Simulation summary

According to one-shot HSE06 on r2SCAN+rVV10 orbitals and geometries, the 10-cation-layer rutile (P42/mnm) TiO₂(001) slab in vacuum (2×2 cell, with 2 H2O taken up on each face per 84 Å² cell) (remark: not checked against measurements; these methods wrongly put other TiO2 phases below rutile) has an energy with respect to bulk rutile (P42/mnm) and gas-phase H₂O at 0 K of 212.0 meV per cation.